alpha-aluminum oxide, (Ca_{Al}–Si_{Al}) defect complex, energetically preferred configuration in each charge state | HSE06 (remark: not checked against measurements) | minimum principal component of the elastic dipole tensor, charge state -2, Fermi level at the valence band maximum (positive for expansion): 15.9 eV | intermediate principal double-force moment of the defect (elastic dipole, positive = expansive), charge -2, Fermi level at the top of the valence band: 44.3 eV | most positive principal value of the elastic dipole tensor for charge state -2, Fermi level pinned at the VBM (positive for an expansive defect): 48.5 eV